Q: What does r2SCAN+U+rVV10 give for Fe3Sb2O4Br4 in Cmce (remark: the magnetic order is undecided)?
A: The magnetic moment per atom is 0.00 μB per atom.

Task: estimate the r2SCAN+rVV10 result for Ga₅BiP₄ (gallium bismuth phosphide) in No. 156.
Answer: magnetic moment per atom 0.00 μB per atom

Task: estimate the r²SCAN result for Ag3PdGaO4 in P-3m1.
Answer: magnetic moment per atom 0.00 μB per atom

Task: estimate the r2SCAN+rVV10 result for FeGa₃O₆ (iron gallium oxide) in No. 160.
Answer: magnetic moment per atom 0.00 μB per atom

Q: What does r²SCAN give for SrSc₂O₄ (strontium scandium oxide) in No. 11?
A: The magnetic moment per atom is 0.00 μB per atom.

Task: estimate the GGA-PBEsol result for MgTi₂VN₄ (magnesium titanium vanadium nitride) in No. 119.
Answer: magnetic moment per atom 0.00 μB per atom

Q: What does r²SCAN give for CaVC (calcium vanadium carbide) in No. 1 (remark: the magnetic order is undecided)?
A: The magnetic moment per atom is 0.02 μB per atom.

Task: estimate the r²SCAN result for La₃BaAs₃S in No. 59.
Answer: magnetic moment per atom 0.00 μB per atom

Task: estimate the r²SCAN result for intermetallic Ti₉Mo₃Al₄ in No. 221.
Answer: magnetic moment per atom 0.00 μB per atom

Task: estimate the r2SCAN+U result for Ni₃VO₈As in No. 12.
Answer: magnetic moment per atom 0.00 μB per atom

Q: What does r²SCAN give for Sc2V5Co6Sn2Sb5 in I-4m2 (remark: the magnetic order is undecided)?
A: The magnetic moment per atom is 0.09 μB per atom.

Q: What does r²SCAN give for La2Sn2Te in Amm2?
A: The magnetic moment per atom is 0.00 μB per atom.

Task: estimate the r2SCAN+rVV10 result for ZrAu₂OSe₄ in No. 11.
Answer: magnetic moment per atom 0.00 μB per atom

Q: What does r²SCAN give for Co₂CuGe₃ (cobalt copper germanide) in No. 193?
A: The magnetic moment per atom is 0.00 μB per atom.

Q: What does r2SCAN+rVV10 give for FeP₃N₆ in No. 190?
A: The magnetic moment per atom is 0.38 μB per atom.

Task: estimate the r2SCAN+rVV10 result for NaAlO₂ (sodium aluminum oxide) in No. 122.
Answer: magnetic moment per atom 0.00 μB per atom

Task: estimate the r²SCAN result for bcc Re.
Answer: magnetic moment per atom 0.00 μB per atom

Q: What does r²SCAN give for MgTi₃O₆ (magnesium titanium oxide) in No. 148?
A: The magnetic moment per atom is 0.00 μB per atom.

Q: What does r²SCAN give for Cu3GaO3 in P1?
A: The magnetic moment per atom is 0.04 μB per atom.

Task: estimate the r²SCAN result for Re₄OsC (rhenium osmium carbide) in No. 166.
Answer: magnetic moment per atom 0.00 μB per atom

Task: estimate the r²SCAN result for GdIrO3 in I4/mmm.
Answer: magnetic moment per atom 0.00 μB per atom

Task: estimate the r²SCAN result for ordered ZnTe₀.₇₅Se₀.₂₅ in No. 215.
Answer: magnetic moment per atom 0.00 μB per atom

Task: estimate the r²SCAN result for AgScF₆ (silver scandium fluoride) in No. 225.
Answer: magnetic moment per atom 0.00 μB per atom

Task: estimate the r²SCAN result for SrCO₃ in No. 190.
Answer: magnetic moment per atom 0.00 μB per atom